Computed values

Formula, Symmetry, Case, Method, Remark, Surface energy [J m-2]
Rb3Er2SbS6, C2/m, (131) surface, r2SCAN, -, 0.30
LiCuZnTe2, No. 8, (20-1) face, r2SCAN, may be polar, 0.24